First-principles data

When an AP-stacked bilayer of GaSe-structured InTe with the AbbA BaaB stacking sequence (sites lettered from the bottom, anions in capitals) is calculated with optB86b-vdW (remark: not checked against measurements), the calculated band gap is 0.96 eV.

When an O atom (bonded to 4 Zn; 3.16 Å from the defect) at an O vacancy holding one H (charge -1; as H on metal; the missing O was bonded to 2 In and 1 Zn; nearest metals Zn at 1.9 Å, In at 2.1 Å, In at 2.2 Å, Zn at 2.6 Å and Zn at 2.9 Å) in In-Zn-O in the amorphous phase (In:Zn at. ratio 1:3) is calculated with HSE06 on r2SCAN geometries (remark: such values missed their lab check; a learned potential made the glass; it may ionize in a larger cell; metals trap two of the electrons, and in HSE06 such forms are almost never as stable as charge +1; the sign means little, as η is near 1), the quadrupole coupling C_Q of ¹⁷O is 2.02 MHz.

We ran optB88-vdW//rev-vdW-DF2 on the reaction Rh(C2H4)2(Cp)* → Rh(C2H4)2* + (Cp)* on Rh(111) precovered with 1.9 (Cp) per nm² (1.57 nm² cell) (remark: the same calculation in rev-vdW-DF2 missed its lab check on clean surfaces' barriers; only an estimate, as no saddle converged) and found that its activation barrier from the adsorbed reactant is 0.77 eV.

We ran r2SCAN on the Cl-H pair (Cl<sub>Te</sub>–H<sub>i</sub>) in cadmium telluride (charge 0, Cs symmetry, local vibrational mode: the 4th highest of 4) and found that its harmonic wavenumber is 197 cm-1 and its harmonic wavenumber (³⁷Cl in place of ³⁵Cl at the defect's Cl) is 192 cm-1.

When O on C's site at the threading edge (a-type) dislocation in hexagonal silicon carbide in P6<sub>3</sub>mc (4H polytype, Burgers vector 1/3⟨11-20⟩, line along [0001], glide plane (1-100), lowest core structure found, one defect per 10.1 Å of line) is calculated with r2SCAN (remark: this method missed its lab check in Si; may not be converged with the cell's size; a better reconstructed core would probably bind less), the binding energy to the dislocation (positive if they attract, Fermi level at mid-gap, charge 0 at the core and +2 in the bulk) is 4.82 eV, the binding energy to the dislocation (positive if they attract, charge +2) is 3.25 eV, the binding energy to the dislocation (positive if they attract, charge +1) is 4.70 eV and the binding energy to the dislocation (positive if they attract, charge 0) is 5.87 eV.

We ran r2SCAN+rVV10//rev-vdW-DF2 on the reaction Ir(EtCp)(chd)* + H* → Ir(chd)* + EtCpH* on Ir(211) (EtCpH: 1-ethylcyclopentadiene, chd: 1,3-cyclohexadiene) (remark: the same calculation in rev-vdW-DF2 missed its lab check; an adsorbate's ring lies on the surface, and has nearly left its metal; close to its periodic image, so may depend on the cell's size; a lower path, on which other bonds change too, may exist; a much lower path may exist; only an estimate, as no saddle converged) and found that its activation barrier from the separately adsorbed reactants is 2.29 eV.

When Pd interstitial in a-Ta<sub>50</sub>C<sub>25</sub>N<sub>25</sub> (relaxed from the largest voids, mean over sites) is calculated with r2SCAN (remark: a learned potential made the glass), the Bader charge of Pd (at the easiest hop's saddle) is -0.29 e, the Bader volume of Pd (at the easiest hop's saddle) is 17.2 Å³, the magnetic moment of Pd (at the easiest hop's saddle) is 0 μB and the distance from Pd to its nearest atom (at the easiest hop's saddle) is 2.17 Å.

When an O atom (bonded to 2 Ga and 1 Zn; 3.48 Å from the defect) at an O vacancy (charge 0; the missing O was bonded to 3 Ga; nearest metals Ga at 1.5 Å, Ga at 1.9 Å, Ga at 2.2 Å, Ga at 3.1 Å and Zn at 3.4 Å) in Ga-Zn-O in the amorphous phase (Ga:Zn at. ratio 2:1) is calculated with r2SCAN (remark: such values missed their lab check; a learned potential made the glass; includes a lasting rearrangement of the glass; the sign means little, as η is near 1), the quadrupole coupling C_Q of ¹⁷O is 4.06 MHz and the field-gradient asymmetry η is 0.94.

When interstitial H in amorphous In-Si oxide (In:Si = 5:1) (155-atom sample no. 6, Fermi level at the conduction band minimum, against ½H2) is calculated with r2SCAN (remark: a learned potential made the glass; the activation energy is too high, to judge by measurements on In-Ga-Zn oxides), the lowest formation energy plus long-range migration barrier (charge +1) is 0.02 eV.

When an In atom (neighbours O at 2.09, 2.18, 2.27, 2.28 and 2.38 Å; H at 1.79 Å; nearest metal Zn at 2.95 Å; 1.79 Å from the defect) at an O vacancy with one H 3.0 Å away (charge -1; as H on metal; the missing O was bonded to 1 Ga and 2 Zn; the metals nearest to the vacant site are Ga at 1.6 Å, Zn at 1.7 Å, Zn at 2.0 Å, Zn at 3.0 Å and Zn at 3.2 Å) in non-crystalline In–Ga–Zn oxide with [In]:[Ga]:[Zn] = 5:1:3 is calculated with LAK on r2SCAN geometries (remark: such values missed their lab check, which had only other elements; a learned potential made the glass; it may ionize in a larger cell; metals trap two of the electrons, and in HSE06 such forms are almost never as stable as charge +1), the quadrupole coupling C_Q of ¹¹⁵In is -335 MHz and the field-gradient asymmetry η is 0.59.

When the short-circuited TiN(111)/Pca2_1-HfO<sub>2</sub>(001)/TiN(111) heterostructure with each electrode terminated by its Ti plane (8 cation planes thick, rock-salt TiN strained to fit the film, abrupt single-domain model, polarization counted from cubic fluorite, with 1/2 O removed for each outermost cation at its top interface, polarized toward the top interface, planes counted from the interface that the polarization points away from) is calculated with r2SCAN+rVV10 (remark: not checked against measurements), the density of states at the Fermi level in cation plane 7 is 0.11 per eV per cation and the density of states at the Fermi level in cation plane 8 is 0.49 per eV per cation.

We ran r2SCAN+rVV10 on a neutral Sb atom on As's site in clean AlAs(001)-c(4×4)β (1.28 nm² cell) (remark: this method missed its lab check) and found that its segregation energy from the eighth atomic layer to the top atomic layer (negative if favourable) is -1.15 eV, its segregation energy from the eighth atomic layer to the second atomic layer (a fourfold site next to two anions) (negative if favourable) is -0.54 eV, its segregation energy from the eighth atomic layer to the second atomic layer (a threefold site next to one anion) (negative if favourable) is -0.63 eV, its segregation energy from the eighth atomic layer to the fourth atomic layer (negative if favourable) is -0.20 eV and its segregation energy from the eighth atomic layer to the sixth atomic layer (negative if favourable) is 0.03 eV.

When Pd in an interstitial position (Pd<sub>i</sub>) in tetragonal N<sub>3</sub>Nb<sub>4</sub> in I4/mmm is calculated with optB86b-vdW on r2SCAN geometries (remark: not checked against measurements), the solution energy (against bulk Pd) is 3.80 eV.

We ran HSE06+D3(BJ)//r2SCAN+rVV10 on a single B adatom on bare GaN(10-10) (remark: not checked against measurements; the adatom is metastable, as it's lower once it enters or rearranges the surface) and found that its adsorption energy from the free atom (negative if bound) is -4.846 eV.

We ran RPBE//r2SCAN+rVV10 on the reaction O-H* + WF6 → O-WF5* + HF (first ligand exchange) on dried amorphous SiO2, with strained, exposed Si and 1.4 free OH per nm² (1.45 nm² cell) (remark: not checked against measurements; may bind too strongly, as part of the slab is held; one patch of a glass that a learned potential made) and found that its adsorption energy before reaction (negative if bound) is 0.38 eV.

We ran PBEsol ΔSCF on r2SCAN+rVV10 geometries on a Co atom (in C12H9Co2O6; bonded to 5 C, and to 2 Ru of the surface) of reacted dicobalt hexacarbonyl tert-butylacetylene (split into C12H9Co2O6 (on O and Ru) and H (on Ru)) on 0.25 ML O(hcp)/Ru(0001)-(2×2) (coverage 0.57 per nm²) (remark: its lab check passed, but had no case like this; its calibration, in a metal, may not carry over; other products may be lower; less sure for a transition metal in a compound) and found that its core-level Co 2p3/2 binding energy (from the Fermi level, calibrated to one measured line) is 779.34 eV.

We ran r2SCAN on 4H-SiC (P63mc) with a substitutional Pb concentration of 1.3×10²¹/cm³ (2.78% of Si lattice sites) (periodic array of neutral dopants, site beside 4 C (hexagonal), at the undoped r2SCAN lattice, site symmetry 3m, no spin-orbit coupling) (remark: not checked against measurements; another form is close in energy, and other methods may prefer it) and found that its number of free carriers per dopant in the host's bands is 0.00.

We ran TASK on Zn on Al's site near the interface of amorphous Al2O3 on amorphous In3GaZn2O8 (0.3 Å into the amorphous Al2O3 from interface 1, at a site bonded to 4 O) (remark: one site in one model; the glass itself may hold the carrier; the same calculation in HSE06 missed its lab check) and found that its transition level above valence band of amorphous In3GaZn2O8 (0/-1) is 0.07 eV.

When a ferroelectric Pca2_1 HfO<sub>2</sub>(111) film sandwiched between Ru(0001) electrodes under short-circuit conditions (6 cation planes thick, hcp Ru strained to fit the film, abrupt single-domain model, polarization counted from cubic fluorite, with 1/2 O removed and 1/2 F added for each outermost cation at its top interface, polarized away from the top interface) is calculated with RPBE on r2SCAN+rVV10 geometries (remark: the same calculation in HSE06 missed its lab check), the electron barrier (interface that the polarization points away from) is 1.72 eV, the electron barrier (interface that the polarization points toward) is 2.17 eV, the hole barrier (interface that the polarization points away from) is 2.83 eV and the hole barrier (interface that the polarization points toward) is 2.38 eV.

When gaseous SiF2(NiPr2) (name: (diisopropylamido)difluorosilicon) is calculated with G0W0@ωB97X-D3(BJ)//ωB97X-D3(BJ) (remark: not checked against measurements), the binding energy of occupied level 1 (counted from the highest, with levels of like energy grouped) is 8.2 eV, the binding energy of occupied level 2 (counted from the highest, with levels of like energy grouped) is 9.1 eV, the binding energy of occupied level 3 (counted from the highest, with levels of like energy grouped) is 9.9 eV, the binding energy of occupied level 4 (counted from the highest, with levels of like energy grouped) is 11.9 eV, the binding energy of occupied level 5 (counted from the highest, with levels of like energy grouped) is 12.4 eV and the binding energy of occupied level 6 (counted from the highest, with levels of like energy grouped) is 13.1 eV.

We ran r2SCAN+rVV10 on the ligand transfer F* + CCl4 → Cl* + CFCl3, which hands Cl to a top Al atom (originally bonded to 5 F) on five-coordinate site of α-AlF<sub>3</sub>(01-12) (1.92 nm² cell) (remark: the ligand ends on another atom) and found that its zero-point correction to the reaction energy (from the separated reactants to the separated products) is 0.02 eV.

We ran PW6B95-D3(BJ)//ωB97X-D3(BJ) on the product complex of the gas-phase abstraction Ru(cod)(CO)3 + NH2 → Ru(cyclo[CH2CH2CHCHCH2CHCHCH])(CO)3 + NH3 (doublet; cod: 1,5-cyclooctadiene) (remark: not checked against measurements) and found that its enthalpy at 298 K relative to the separated reactants is -115.9 kJ/mol.

We ran r2SCAN on r2SCAN+rVV10 geometries on a surface In atom (bonded to 5 O, and to Cl of the adsorbate; 0.9 Å below the adsorbate-free surface's top heavy atom; one of 2 alike) beside reacted Cl2 (split into Cl (on O) and Cl (on In)) on In<sub>2</sub>O<sub>3</sub>(111) (bixbyite, clean surface) (coverage 0.56 per nm²) (remark: other products may be lower) and found that its Bader charge of In (ground state) is 1.91 e and its Bader charge of In (with the core hole, counting its charge) is 2.32 e.

We ran DD-PBE0 on HSE06 geometries on the C-vacancy pair (C<sub>B</sub>–v<sub>B</sub>) in hexagonal boron nitride (at the measured lattice, charge -1, spin 1/2, about Cs symmetry) and found that its net spin on all the B atoms is 0.01 electrons, its net spin on all the C atoms is 0.00 electrons and its net spin on all the N atoms is 0.99 electrons.